Computed values

Mo2Ru3Co [Cm] (+1.6% uniaxial strain along [010]) was studied in PBE, where its density of states within about 0.2 eV of the Fermi level equals 1.060 states/eV per atom, its energy relative to the unstrained cell equals 3.354 meV/atom and its uniaxial stress, positive in tension equals 4.760 GPa.
CO2 [Fm-3m, cubic] was studied in MACE-MPA-0 (machine-learned potential), where its energy relative to the P6222 structure equals 2247 meV/atom.